When a self-supporting film (orientation (11$\bar{2}$0), thickness 0.61 nm) of trigonal Cu$_2$Al$_3$ in #164 (3 atomic layers, 300 K, current along [0001]) is calculated with PBEsol on rescaled r²SCAN geometries (remark: not checked against measurements), the ballistic conductance per width is 4.44 G₀/nm, the ballistic conductance per cross-sectional area is 0.559 ×10¹⁵ S/m², the ratio to the bulk's ballistic conductance per area is 0.977 and the ratio to the bulk's conductivity (at the same constant relaxation time) is 0.866.
We ran DFT (r2SCAN) on a free-standing 1.13 nm thick (10-10) film of VSi2 in P6222 (17 atomic layers, both faces Si-terminated and cut 0.64 Å above the next Si layer, 300 K, current along [1-210]) (remark: not checked against measurements; magnetic here, unlike the bulk, perhaps spuriously; functionals differ widely on its moments) and found that its ballistic conductance per width is 3.81 G₀/nm, its ballistic conductance per cross-sectional area is 0.260 ×10¹⁵ S/m², its ratio to the bulk's ballistic conductance per area is 0.638, its ratio to the bulk's conductivity (at the same constant relaxation time) is 0.750 and its share of the ballistic conductance in the majority spin channel is 59 %.
When a self-supporting film (orientation (001), thickness 1.05 nm) of orthorhombic dinickel silicide in #62 (18 atomic layers, both faces Ni-terminated and cut 0.64 Å above the next Si layer, 300 K, current along [100]) is calculated with DFT (r2SCAN) (remark: not checked against measurements), the ballistic conductance per width is 5.80 G₀/nm, the ballistic conductance per cross-sectional area is 0.427 ×10¹⁵ S/m², the ratio to the bulk's ballistic conductance per area is 0.628 and the ratio to the bulk's conductivity (at the same constant relaxation time) is 0.476.
When a self-supporting film (orientation (10$\bar{1}$0), thickness 1.19 nm) of hexagonal rhenium in #194 (10 atomic layers, both faces Re-terminated and cut 0.80 Å above the next layer, 300 K, current along [1-210]) is calculated with RPBE on rescaled r²SCAN geometries (remark: not checked against measurements), the ballistic conductance per width (Fermi level shifted by -0.2 eV) is 18.7 G₀/nm, the ballistic conductance per width (Fermi level shifted by -0.1 eV) is 18.7 G₀/nm, the ballistic conductance per width (Fermi level shifted by +0.1 eV) is 16.5 G₀/nm and the ballistic conductance per width (Fermi level shifted by +0.2 eV) is 16.8 G₀/nm.
We ran DFT (r2SCAN) on a self-supporting film (orientation (100), thickness 1.06 nm) of cubic titanium(III) nitride in #225 (5 atomic layers, with 5.6 F atoms/nm² adsorbed in an ordered layer on the top face, 300 K, current along [001]) (remark: not checked against measurements) and found that its ballistic conductance per width (Fermi level shifted by -0.2 eV) is 12.0 G₀/nm, its ballistic conductance per width (Fermi level shifted by -0.1 eV) is 12.4 G₀/nm, its ballistic conductance per width (Fermi level shifted by +0.1 eV) is 14.2 G₀/nm and its ballistic conductance per width (Fermi level shifted by +0.2 eV) is 14.5 G₀/nm.
We ran DFT (r2SCAN) on a free-standing 0.66 nm thick (112) film of NbP in I41md (6 atomic layers, unlike faces with the top one Nb-terminated, with 3.4 N atoms/nm² adsorbed in an ordered layer on the top face, 300 K, current along [11-1]) (remark: not checked against measurements; magnetic here, unlike the bulk, perhaps spuriously; functionals differ widely on its moments) and found that its ballistic conductance per width (Fermi level shifted by -0.2 eV) is 1.35 G₀/nm, its ballistic conductance per width (Fermi level shifted by -0.1 eV) is 1.74 G₀/nm, its ballistic conductance per width (Fermi level shifted by +0.1 eV) is 2.16 G₀/nm and its ballistic conductance per width (Fermi level shifted by +0.2 eV) is 2.81 G₀/nm.
We ran PBEsol + non-self-consistent spin-orbit coupling on rescaled r²SCAN geometries on a self-supporting film (orientation (001), thickness 2.86 nm) of tetragonal Ru$_2$Al$_3$ in #139 (20 atomic layers, both faces Al-terminated and cut 1.26 Å above the next Ru layer, 300 K, current along [110]) (remark: not checked against measurements) and found that its ballistic conductance per width is 18.2 G₀/nm, its ballistic conductance per cross-sectional area is 0.493 ×10¹⁵ S/m², its ratio to the bulk's ballistic conductance per area is 0.967 and its ratio to the bulk's conductivity (at the same constant relaxation time) is 1.03.
When a free-standing 1.7 nm thick (10-10) film of Co in P63/mmc (16 atomic layers, both faces Co-terminated and cut 0.71 Å above the next layer, 300 K, current along [0001]) is calculated with DFT (PBEsol) (remark: not checked against measurements), the ballistic conductance per width (Fermi level shifted by -0.2 eV) is 22.4 G₀/nm, the ballistic conductance per width (Fermi level shifted by -0.1 eV) is 22.5 G₀/nm, the ballistic conductance per width (Fermi level shifted by +0.1 eV) is 23.9 G₀/nm and the ballistic conductance per width (Fermi level shifted by +0.2 eV) is 24.2 G₀/nm.
We ran PBEsol on rescaled r²SCAN geometries on a self-supporting film (orientation (001), thickness 1.84 nm) of orthorhombic palladium monosilicide in #62 (24 atomic layers, both faces Si-terminated and cut 0.73 Å above the next Pd layer, 300 K, current along [100]) (remark: not checked against measurements) and found that its ballistic conductance per width (Fermi level shifted by -0.2 eV) is 9.70 G₀/nm, its ballistic conductance per width (Fermi level shifted by -0.1 eV) is 9.34 G₀/nm, its ballistic conductance per width (Fermi level shifted by +0.1 eV) is 11.8 G₀/nm and its ballistic conductance per width (Fermi level shifted by +0.2 eV) is 13.2 G₀/nm.
When a self-supporting film (orientation (111), thickness 3.95 nm) of cubic elemental rhodium in #225 (18 atomic layers, 300 K, current along [1-21]) is calculated with PBEsol + non-self-consistent spin-orbit coupling on rescaled r²SCAN geometries (remark: not checked against measurements; functionals differ widely on its moments), the ballistic conductance per width is 90.5 G₀/nm, the ballistic conductance per cross-sectional area is 1.79 ×10¹⁵ S/m², the ratio to the bulk's ballistic conductance per area is 0.784 and the ratio to the bulk's conductivity (at the same constant relaxation time) is 0.667.
When a self-supporting film (orientation (11$\bar{2}$0), thickness 0.64 nm) of hexagonal Al$_3$Ir in #194 (3 atomic layers, 300 K, current along [0001]) is calculated with PBEsol on rescaled r²SCAN geometries (remark: not checked against measurements), the ballistic conductance per width is 3.63 G₀/nm, the ballistic conductance per cross-sectional area is 0.439 ×10¹⁵ S/m², the ratio to the bulk's ballistic conductance per area is 1.12 and the ratio to the bulk's conductivity (at the same constant relaxation time) is 0.972.
When a self-supporting film (orientation (0001), thickness 1.31 nm) of hexagonal tantalum disilicide in #180 (6 atomic layers, 300 K, current along [10-10]) is calculated with PBEsol on rescaled r²SCAN geometries (remark: not checked against measurements), the ballistic conductance per width (Fermi level shifted by -0.2 eV) is 9.77 G₀/nm, the ballistic conductance per width (Fermi level shifted by -0.1 eV) is 9.12 G₀/nm, the ballistic conductance per width (Fermi level shifted by +0.1 eV) is 9.56 G₀/nm and the ballistic conductance per width (Fermi level shifted by +0.2 eV) is 9.09 G₀/nm.
When a self-supporting film (orientation (11$\bar{2}$0), thickness 0.2 nm) of trigonal Ni$_2$Al$_3$ in #164 (1 atomic layer, 300 K, current along [0001]) is calculated with RPBE on rescaled r²SCAN geometries (remark: not checked against measurements), the ballistic conductance per width is 3.46 G₀/nm, the ballistic conductance per cross-sectional area is 1.32 ×10¹⁵ S/m², the ratio to the bulk's ballistic conductance per area is 2.94 and the ratio to the bulk's conductivity (at the same constant relaxation time) is 2.34.
We ran RPBE on rescaled r²SCAN geometries on a self-supporting film (orientation (0001), thickness 2.94 nm) of trigonal tantalum heminitride in #164 (18 atomic layers, both faces Ta-terminated and cut 1.26 Å above the next N layer, 300 K, current along [1-100]) (remark: not checked against measurements) and found that its ballistic conductance per width is 20.5 G₀/nm, its ballistic conductance per cross-sectional area is 0.536 ×10¹⁵ S/m², its ratio to the bulk's ballistic conductance per area is 0.786 and its ratio to the bulk's conductivity (at the same constant relaxation time) is 0.595.
We ran PBEsol on rescaled r²SCAN geometries on a self-supporting film (orientation (110), thickness 2.94 nm) of tetragonal moly disilicide in #139 (13 atomic layers, with 5.6 O atoms/nm² adsorbed in an ordered layer on the top face, 300 K, current along [1-10]) (remark: not checked against measurements) and found that its ballistic conductance per width (Fermi level shifted by -0.2 eV) is 6.42 G₀/nm, its ballistic conductance per width (Fermi level shifted by -0.1 eV) is 5.64 G₀/nm, its ballistic conductance per width (Fermi level shifted by +0.1 eV) is 9.06 G₀/nm and its ballistic conductance per width (Fermi level shifted by +0.2 eV) is 9.03 G₀/nm.
We ran PBEsol on rescaled r²SCAN geometries on a self-supporting film (orientation (111), thickness 2.4 nm) of cubic Al$_2$Sc in #227 (21 atomic layers, both faces Al-terminated and cut 1.64 Å above the next Sc layer, 300 K, current along [10-1]) (remark: not checked against measurements) and found that its ballistic conductance per width (Fermi level shifted by -0.2 eV) is 15.2 G₀/nm, its ballistic conductance per width (Fermi level shifted by -0.1 eV) is 15.0 G₀/nm, its ballistic conductance per width (Fermi level shifted by +0.1 eV) is 10.8 G₀/nm and its ballistic conductance per width (Fermi level shifted by +0.2 eV) is 10.6 G₀/nm.
We ran PBEsol + non-self-consistent spin-orbit coupling on rescaled r²SCAN geometries on a self-supporting film (orientation (110), thickness 1.18 nm) of orthorhombic hafnium disilicide in #63 (20 atomic layers, both faces Si-terminated and cut 0.38 Å above the next Si layer, 300 K, current along [001]) (remark: not checked against measurements) and found that its ballistic conductance per width (Fermi level shifted by -0.2 eV) is 4.87 G₀/nm, its ballistic conductance per width (Fermi level shifted by -0.1 eV) is 4.03 G₀/nm, its ballistic conductance per width (Fermi level shifted by +0.1 eV) is 5.00 G₀/nm and its ballistic conductance per width (Fermi level shifted by +0.2 eV) is 4.81 G₀/nm.
We ran RPBE on rescaled r²SCAN geometries on a self-supporting film (orientation (111), thickness 5 nm) of cubic gold in #225 (21 atomic layers, 300 K, current along [1-21]) (remark: not checked against measurements) and found that its ballistic conductance per width (Fermi level shifted by -0.2 eV) is 51.2 G₀/nm, its ballistic conductance per width (Fermi level shifted by -0.1 eV) is 51.7 G₀/nm, its ballistic conductance per width (Fermi level shifted by +0.1 eV) is 53.1 G₀/nm and its ballistic conductance per width (Fermi level shifted by +0.2 eV) is 53.6 G₀/nm.
When a self-supporting film (orientation (100), thickness 0.22 nm) of cubic tantalum(IV) carbide in #225 (1 atomic layer, 300 K, current along [001]) is calculated with DFT (r2SCAN) (remark: not checked against measurements; magnetic here, unlike the bulk, perhaps spuriously), the ballistic conductance per width is 1.21 G₀/nm, the ballistic conductance per cross-sectional area is 0.418 ×10¹⁵ S/m², the ratio to the bulk's ballistic conductance per area is 0.444, the ratio to the bulk's conductivity (at the same constant relaxation time) is 0.214 and the share of the ballistic conductance in the majority spin channel is 86 %.
We ran DFT (r2SCAN) on a self-supporting film (orientation (0001), thickness 1.3 nm) of hexagonal tantalum(III) nitride in #187 (9 atomic layers, both faces Ta-terminated, with 6.7 Cl atoms/nm² adsorbed in an ordered layer on the top face, 300 K, current along [11-20]) (remark: not checked against measurements; a slightly lower magnetic state may exist; the adsorbed atoms are so close that they probably repel and overlap) and found that its ballistic conductance per width is 4.75 G₀/nm, its ballistic conductance per cross-sectional area is 0.284 ×10¹⁵ S/m², its ratio to the bulk's ballistic conductance per area is 7.93 and its ratio to the bulk's conductivity (at the same constant relaxation time) is 6.44.
We ran DFT (r2SCAN) on a self-supporting film (orientation (0001), thickness 0.52 nm) of trigonal Pt$_2$Al$_3$ in #164 (5 atomic layers, both faces Al-terminated and cut 0.97 Å above the next Pt layer, 300 K, current along [1-100]) (remark: not checked against measurements) and found that its ballistic conductance per width is 4.26 G₀/nm, its ballistic conductance per cross-sectional area is 0.637 ×10¹⁵ S/m², its ratio to the bulk's ballistic conductance per area is 1.32 and its ratio to the bulk's conductivity (at the same constant relaxation time) is 1.10.
We ran RPBE on rescaled r²SCAN geometries on a self-supporting film (orientation (110), thickness 1.46 nm) of cubic osmium monosilicide in #221 (7 atomic layers, 300 K, current along [001]) (remark: not checked against measurements) and found that its ballistic conductance per width (Fermi level shifted by -0.2 eV) is 13.5 G₀/nm, its ballistic conductance per width (Fermi level shifted by -0.1 eV) is 12.4 G₀/nm, its ballistic conductance per width (Fermi level shifted by +0.1 eV) is 11.0 G₀/nm and its ballistic conductance per width (Fermi level shifted by +0.2 eV) is 11.3 G₀/nm.
When a free-standing 1.19 nm thick (111) film of Ag in Fm-3m (5 atomic layers, with 6.9 O atoms/nm² adsorbed in an ordered layer on the top face, 300 K, current along [10-1]) is calculated with RPBE on rescaled r²SCAN geometries (remark: not checked against measurements), the ballistic conductance per width (Fermi level shifted by -0.2 eV) is 8.11 G₀/nm, the ballistic conductance per width (Fermi level shifted by -0.1 eV) is 8.67 G₀/nm, the ballistic conductance per width (Fermi level shifted by +0.1 eV) is 9.68 G₀/nm and the ballistic conductance per width (Fermi level shifted by +0.2 eV) is 9.85 G₀/nm.
We ran DFT (r2SCAN) on a self-supporting film (orientation (10$\bar{1}$1), thickness 0.45 nm) of hexagonal titanium in #194 (4 atomic layers, both faces Ti-terminated and cut 0.37 Å above the next layer, 300 K, current along [1-210]) (remark: not checked against measurements; magnetic here, unlike the bulk, perhaps spuriously; very sensitive to the Fermi level) and found that its ballistic conductance per width (Fermi level shifted by -0.2 eV) is 1.20 G₀/nm, its ballistic conductance per width (Fermi level shifted by -0.1 eV) is 0.543 G₀/nm, its ballistic conductance per width (Fermi level shifted by +0.1 eV) is 0.632 G₀/nm and its ballistic conductance per width (Fermi level shifted by +0.2 eV) is 1.97 G₀/nm.